Task: estimate the r²SCAN result for GaBP2 (space group R3m) (remark: without LO-TO splitting).
Answer: maximum zone-center phonon frequency (no LO-TO splitting) 730 cm-1

Q: What does PBEsol give for gallium(III) telluride (space group I41md) (remark: without LO-TO splitting)?
A: The maximum zone-center phonon frequency (no LO-TO splitting) is 253 cm-1.

Q: What does PET-OMat-S (machine-learned potential) give for Ni2CuAl (space group I4/mmm) (+1% biaxial strain in the (001) plane, other dimensions held) (remark: without LO-TO splitting)?
A: The maximum zone-center phonon frequency (no LO-TO splitting) is 311 cm-1.

Task: estimate the PBEsol result for Mg4SSe3 (space group Pm-3m) (-0.5% uniaxial strain along [001]) (remark: without LO-TO splitting).
Answer: maximum zone-center phonon frequency (no LO-TO splitting) 252 cm-1